ordered Sc0.5Al0.5N (R-3m), neutral aluminum antisite on the scandium site, +2% equibiaxial strain in (0001) ∥ cubic {111}, supercell size: 32 atoms by DFT-LDA -> theoretical width of the largest electronic gap close to EF 0.598 eV, theoretical E_LUMO − E_HOMO 0.598 eV